DFT results

| crystal | space group | method | maximum on-site magnetic moment [μB] | μ0M [T] | energy advantage of parallel spin alignment over the best alternative arrangement [meV per magnetic atom] |
|---|---|---|---|---|---|
| LiNiMnO4 | #74 | r2SCAN | 2.49 | 0.18 | -6 |
| V2SiO4 | Fddd | r²SCAN+U | 2.20 | 0.00 | -106 |
| Gd7O3N5 | #160 | PBE | 6.83 | 1.68 | -5.7 |
| Mn2FeCl7 | #1 | r²SCAN+rVV10 | 4.29 | 0.27 | -152.1 |